At the DFT (LDA) level, zinc-blende-type GaN alloyed with Sr and Ge at cation fractions of 4.17% and 4.17%, respectively (stress-free, Ga$_{44}$Sr$_2$Ge$_2$N$_{48}$ SQS supercell, one configuration) (remark: the same calculation in HSE06 missed its lab check) shows a calculated bandgap energy (counting any defect levels) of 1.08 eV. According to DFT-HSE06, a Re-for-Si substitution in low quartz (SiO$_2$) (charge +2, spin 1/2, about C2 symmetry, nucleus: Si with 4 O at 1.58 to 1.73 Å, 3.28 Å from the atom with the most spin, mean of 2 alike) (remark: the isotropic part lacks core polarization) has a ²⁹Si principal hyperfine coupling constant (smallest in magnitude) of -3.64 MHz, an intermediate-magnitude principal value of the ²⁹Si hyperfine tensor of -3.72 MHz and a silicon-29 hyperfine interaction along the principal axis of strongest coupling of -6.72 MHz.